DFT results

crystal; case; method; remark; E(Al_Rh + V_Rh pair) − E(most stable Al state there) [eV]
Al hopping along the Rh/TiN coincidence interface (Rh(111) ∥ TiN(111), Ti-terminated); 16:13 lattice match, 13.9° rotation, strains of -0.4% and -0.4% in TiN; r²SCAN; "this method missed its lab check; an idealized interface; metastable, as the host can rebuild around the defect"; 1.40